{"compound": "rhombohedral Ga₃LaB₄O₁₂", "space_group": "R32", "system": "temperature: 300", "method": "PET-MAD, anharmonic (SCPH), on a structure that the potential relaxed and DFT didn't", "anharmonicity σ, without zero-point motion, at 300 K by SCPH in a learned potential": 0.19}